- MnNbAs$_{2}$, (10-10) film, about 9 Å thick, with Bi for the outermost As: GGA-PBEsol net moment 0.9 μB per atom
- (11$\bar{2}$0)-oriented LiMgH$_{3}$ surface (No. 161), 9.9 Å film: PBE+D3 (remark: doubtful: it includes the strain energy of another functional's geometry) surface energy 0.9 J/m²
- (10$\bar{1}$0)-oriented PbSnS$_{2}$ surface (No. 166), 7.3 Å film: GGA-PBE surface energy 0.2 J/m²
- (110)-oriented Heusler VMn$_{2}$Al surface (No. 225), 6.1 Å film: GGA-PBEsol (remark: doubtful) net moment 0.8 μB per atom